compound; symmetry; case; theory; remark; result
AgSn2As3; Cc; Al substituting for Sn (site 2 of 2), 1 in 12; GGA-PBEsol; -; calculated gap between filled and empty levels 0.000 eV
Cl3CrRb; C2/c, No. 15; Fe at the Cr position (site 2 of 2), 1 out of 8; GGA-PBEsol; "not the ground state; doubtful: the moment doesn't fit the electron count, so bands are partly filled on this k-mesh"; calculated gap between filled and empty levels 0.000 eV
KZnB3O6; P-1; Bi substituting for Zn, 1 in 4; GW (G0W0@r²SCAN); -; calculated gap between filled and empty levels 3.496 eV
AsCdSbSn; I212121, No. 24; neutral Cd-on-Sb antisite defect, calculated in a cell of 32 atoms; HSE; -; calculated gap between filled and empty levels 0.000 eV
AsGa2Sb; P1, No. 1; Ge at the Sb position (site 3 of 4), 1 out of 8; BLYP+D3; -; calculated gap between filled and empty levels 0.000 eV
pyrite-type N2Pd; Pa-3, No. 205; vanadium at the Pd position, 1 out of 16; HSE; doubtful: the moment doesn't fit the electron count, so bands are partly filled on this k-mesh; "calculated gap between filled and empty levels 0.000 eV; net spin moment of the cell 3.5 μB; largest spin moment on one atom 2.544 μB"
O4Sn2Ti; P42/mbc, No. 135; Cu at the Sn position, 1 out of 8; DD-r²SCANH; -; calculated gap between filled and empty levels 0.000 eV
Al2KNaSi2; P4mm, No. 99; Sn at the Al position, 1 out of 16; N12; -; calculated gap between filled and empty levels 0.000 eV
CdHg3Te4; Amm2, No. 38; Au at the Hg position (site 1 of 2), 1 out of 12; HSE; -; calculated gap between filled and empty levels 0.000 eV
Ge5Si8Sn3; P3m1, No. 156; neutral Ge vacancy (site 5 of 5), calculated in a cell of 64 atoms; GGA-PBEsol; -; calculated gap between filled and empty levels 0.000 eV
Co2GeSi; R3, No. 146; neutral Co vacancy (site 3 of 4), calculated in a cell of 32 atoms; r²SCAN+rVV10; -; calculated gap between filled and empty levels 0.000 eV
LiO7P2Ti; P21, No. 4; As at the P position (site 2 of 2), 1 out of 8; B3LYP; -; "calculated gap between filled and empty levels 2.181 eV; net spin moment of the cell 2 μB; largest spin moment on one atom 0.765 μB"
Ge9Si3Sn4; P1, No. 1; neutral Si vacancy (next to 3 Ge and 1 Sn), calculated in a cell of 32 atoms; SG4; -; calculated gap between filled and empty levels 0.000 eV
F6NiZr; R-3, No. 148; neutral Ni vacancy, calculated in a cell of 32 atoms; HSE; -; calculated gap between filled and empty levels 0.000 eV
Mn2CoAl; F-43m; -; AM05; doubtful: the moment doesn't fit the electron count, so bands are partly filled on this k-mesh; calculated gap between filled and empty levels 0.000 eV
Ge6SSnTe6; Cm, No. 8; neutral Te-on-Ge antisite defect (site 5 of 6), calculated in a cell of 42 atoms; HSE; -; calculated gap between filled and empty levels 0.000 eV
GeAs2Te4; R-3m; Sc substituting for Te (3-fold site), 1 in 16; HSE; -; calculated gap between filled and empty levels 0.000 eV
AlAs8In7; I-4m2, No. 119; neutral In vacancy (site 1 of 3), calculated in a cell of 32 atoms; WC; -; calculated gap between filled and empty levels 0.000 eV
ORa; Fm-3m, No. 225; La at the Ra position, 1 out of 16; DD-r²SCANH; -; calculated gap between filled and empty levels 0.000 eV
wurtzite-stannite Cu2S4SnZn; -; In at the Sn position, 1 out of 4; HSE; -; calculated gap between filled and empty levels 0.000 eV
Ge4S3Se4Sn3; Cm, No. 8; Al at the Ge position (site 2 of 4), 1 out of 12; SOGGA; -; calculated gap between filled and empty levels 0.000 eV
As5In8Sb3; Pm, No. 6; -; HSE; -; calculated gap between filled and empty levels 0.000 eV
Ge2SiSn; Amm2, No. 38; -; GGA-PBEsol; -; calculated gap between filled and empty levels 0.000 eV
AgAuF6; P312, No. 149; neutral Cu interstitial, calculated in a cell of 24 atoms; HSE; -; "calculated gap between filled and empty levels 0.298 eV; net spin moment of the cell 1 μB; largest spin moment on one atom 0.792 μB"